Simulation summary

Formula	Symmetry	Case	Theory	Remark	Result
TaB₂	No. 191	Al diffusion by exchange with a vacancy, on the Ta sublattice, in a pair with one Ta vacancy	r²SCAN	not checked against measurements; the ideal crystal is unstable in this method; activation energies built on it missed their lab check	activation energy for migration within the (001) plane 5.16 eV; upper bound on the migration barrier for three-dimensional diffusion 7.91 eV; E_saddle,max (solute hops) − E_min (solute–vacancy pair) 1.22 eV
bare Cu(111) surface	-	ordered monolayer of the phosphonic acid C18H39O3P (R-PO(OH)2 → RPO3* + H2, R = octadecyl), 5.21 molecules/nm², 2 per cell	rev-vdW-DF2	not checked against measurements	Φ_bare 5.08 eV
layered hexagonal AlN doped with 16.7 cat% Sb, held flat	-	fully relaxed Al₄₀Sb₈N₄₈ supercell, one special quasi-random structure	HSE06 on r2SCAN+rVV10 geometries	this method missed its lab check	calculated band gap (counting any defect levels) 1.33 eV
bare α-Al2O3(0001)	-	surface Al atom (bonded to 3 O, and to F of the adsorbate; 0.3 Å above the adsorbate-free surface's top heavy atom) beside intact adsorbed WF6, coverage 0.73 per nm²	r2SCAN+rVV10	partly dissociated, with a bond stretched by over 18%; at best metastable, as a reacted form is lower; a bond of the surface opens	minimum Al–O bond length 1.72 Å; maximum bond distance r_max(Al–O) 1.73 Å; substrate–adsorbate bond distance d(Al–F) 1.80 Å
H_i in amorphous InGaZnO₄ generated with a cooling rate of 270 K/ps	-	independent structural model 7 with 168 atoms	DD-PBE0	a learned potential made the glass; the activation energy is too high, to judge by measurements	minimax barrier for long-range diffusion starting at the lowest-energy site, charge state +1 1.44 eV
Al(CH₃)₂Cl₂ adsorbate on the aluminum-terminated (001) face of θ-CuAl₂	-	-	RPBE//rev-vdW-DF2	the same calculation in rev-vdW-DF2 missed its lab check; some starts fell apart, so it may be short-lived	formation energy (reference phases: Al(s), CH₄(g), HCl(g), H₂(g)) -1.55 eV
wz-GaN:Ca,Ge with 16.7% Ca and 16.7% Ge as percentages of all cation sites	-	σ = 0, Ga₃₂Ca₈Ge₈N₄₈ SQS (one configuration), homogeneous P reversal, wurtzite → h-BN-like → inverted wurtzite	r2SCAN+rVV10	-	mean anion–cation relative displacement 1.269 Å; average dynamical charge per anion along the switching path -3.00 e
tungstenite (WS₂)	No. 194	point defect Fe_W, Δμ_i = 0 for all elements, relative to the elemental phases	r2SCAN+rVV10 with HSE06 band edges	not checked against measurements	formation energy (E_F = E_g/2) 3.25 eV; favoured charge state with the Fermi energy at the middle of the band gap -1 e
monoclinic HfO₂	No. 14	point defect Au_Hf, energetically preferred configuration in each charge state	HSE	not checked against measurements	(+/2+) level relative to the valence band maximum 0.26 eV; pressure coefficient of ε(+2/+1) − E_V -3 meV/GPa; pressure dependence of the (+2/+1) level depth below E_C, d(E_C − E_T)/dP 4 meV/GPa
an isolated pair of neutral Be and Au atoms	-	lowest electronic state found, head-on collision, by centre-of-mass energy	scalar-relativistic Hartree-Fock	not checked against measurements	classical turning point at 1000 eV 0.3971 Å; classical turning point at 3000 eV 0.254 Å
the gas-phase dissociative electron attachment e⁻ + WClBr4 → WClBr3⁻ + Br	-	-	r2SCAN-D4//ωB97X-D3(BJ)	not checked against measurements	thermochemical threshold at 0 K 0.16 eV
Cu₆Ca₂P₅	No. 139	r2SCAN-relaxed structure	LAK + Boltzmann transport with a constant mean free path	the same calculation in r2SCAN missed its lab check	ordinary Hall coefficient R_0 at 295 K in a weak field parallel to a (negative for electron-like carriers) 15.8 ×10⁻¹⁰ m³/C; low-field ordinary Hall coeff. (295 K, B ∥ c, n-type negative) 7.37 ×10⁻¹⁰ m³/C; ordinary Hall effect (OHE) coefficient averaged over orientations at 295 K (weak field, negative for electrons) 13.0 ×10⁻¹⁰ m³/C
dissociation of SiH₂OCH(CH₂N(CH₃)₂)(CH₃)* into SiHOCH(CH₂N(CH₃)₂)(CH₃)* and H* on Si-terminated NiSi₂(111)	-	-	r2SCAN+rVV10//rev-vdW-DF2	the same calculation in rev-vdW-DF2 missed its lab check	forward activation barrier from the adsorbed reactant 1.06 eV
P-doped Σ7 (321)[1̄11] symmetric tilt grain boundary in fcc Ir	-	one solute per 0.83 nm² of GB, occupying the most loosely packed Ir site	r²SCAN	this method missed its lab check	segregation energy relative to a substitutional site in bulk Ir (negative = favorable segregation) -2.00 eV
wurtzite GaN	P63mc	interstitial N next to interstitial N, charge +1, spin 1/2, about C1 symmetry, nucleus: Ga with 4 N at 1.91 to 1.96 Å, 2.45 Å from the atom with the most spin	PBEsol on HSE06 geometries	the isotropic part lacks core polarization	A_iso(⁶⁹Ga) 51.8 MHz; dipolar hyperfine coupling T(⁶⁹Ga) (A∥ = A_iso + 2T) 3.08 MHz
Si–Br cleavage of SiH₃-Br by F⁻ (in water)	-	3 additional explicit water molecules, 1 M etchant, associative mechanism	ωB97M-V/SMD//B3LYP-D4	this method missed its lab check	electronic energy change on forming the reactant complex from the isolated reactants -15.3 kJ/mol; relative electronic energy of the adduct intermediate (separated reactants set to zero) -95.8 kJ/mol; electronic energy of the post-reactive complex measured from the reactants at infinite separation -115.7 kJ/mol
(CH3)3CN adsorbed on N-terminated ε-TaN(10-11)	-	-	optB88-vdW//rev-vdW-DF2	the same calculation in rev-vdW-DF2 missed its lab check	reaction energy to form it from the gases CH₄, NH₃ and H₂ 0.38 eV
a free-standing (100) film of 6 cation layers cut from monoclinic (P21/c) Hf0.5Zr0.5O2	-	Hf and Zr in alternate planes, with 1 × (O replaced by NH) on each face per 27 Å² cell	r2SCAN+rVV10	not checked against measurements	mean bond length of surface oxygen with 2 cation neighbours 1.99 Å; average Bader charge of 2-fold coordinated surface O -1.24 e; mean bond length of surface oxygen with 4 cation neighbours 2.23 Å; average Bader charge of 4-fold coordinated surface O -1.38 e; mean cation–OH bond distance for 2-fold coordinated OH at the surface 2.15 Å; mean Bader charge of surface μ_2-OH -0.69 e
an isolated pair of neutral S and Rh atoms	-	lowest electronic state found, spin-unrestricted	scalar-relativistic LDA	unlike r2SCAN's	number of spin-up minus spin-down electrons with the atoms 0.9 Å apart 1; number of spin-up minus spin-down electrons with the atoms 1.3 Å apart 1; number of spin-up minus spin-down electrons with the atoms 1.4 Å apart 1; number of spin-up minus spin-down electrons with the atoms 1.5 Å apart 1; number of spin-up minus spin-down electrons with the atoms 1.6 Å apart 1
adsorbate-free Si(001)-2×1 with SB steps in the rebonded configuration	-	reaction AsH2C(CH3)3(g) → AsHC(CH3)3* + H* (dissociative adsorption) at two neighbouring rebonded atoms at a step's foot (bare Si and bare Si), A = 4.73 nm² per surface cell	HSE06-D3(BJ)//r2SCAN+rVV10	r2SCAN+rVV10 missed its lab check on barriers; the steps were kept buckled, though a level form with spins is lower in some methods	transition state energy with respect to the isolated reactants -1.63 eV
isolated Ag⁰–In⁰ atom pair	-	zero of energy at infinitely separated atoms, lowest electronic state obtained	scalar-relativistic PBE0	not checked against measurements	interaction energy at a separation of 0.8 Å 639.2 eV; interaction energy at a separation of 0.9 Å 402.6 eV; interaction energy at a separation of 1 Å 260.1 eV; interaction energy at a separation of 1.1 Å 170.5 eV; interaction energy at a separation of 1.2 Å 112.1 eV; interaction energy at a separation of 1.3 Å 73.02 eV
amorphous SiO₂ surface with 4.1 OH nm⁻²	-	etch step (*O)2Si(OH)2 + H2O(g) → (*O)Si(OH)3 + *OH (H2O breaking the Si-O back bond, with a neighbouring group of the surface as the proton's relay), initial first coordination shell of one Si: four O neighbors at 1.60, 1.63, 1.64, 1.64 Å, in-plane cell area 1.45 nm²	ωB97M-V//r2SCAN+rVV10	not checked against measurements; one patch of a glass that a learned potential made; one site of one small amorphous model; the surface is metastable, as it has a lower form	adsorption energy of the unreacted molecule (negative = exothermic) -0.63 eV; reaction energy with the separated reactants as the zero of energy -0.18 eV; ΔE (separated reactants → product, best site) -0.44 eV
zinc-blende GaP	F-43m	interstitial F	HSE	a lower state may be missing; this method missed its lab check	most positive stable charge state 1 e; minimum stable charge state -1 e
the reaction Ni(CH2CHCH2)(Cp)* → Ni(cyclo[CCHCHCHCH])(CH2CHCH2)* + H* on Al/Ni-terminated NiAl(110) precovered with 2.1 CH2CHCH2 per nm²	-	0.94 nm² cell	harmonic transition-state theory on rev-vdW-DF2	this method missed its lab check on clean surfaces' barriers; may be too fast, as any rise to the separated fragments isn't counted	log10 of the rate constant of the forward reaction in s⁻¹ at 200 °C 1.7; log10 of the rate constant of the forward reaction in s⁻¹ at 300 °C 3.7; log10 of the rate constant of the forward reaction in s⁻¹ at 400 °C 5.0; log10 of the unblocked reaction probability per gas-surface encounter at 300 °C (no blocking by the layer) -7.8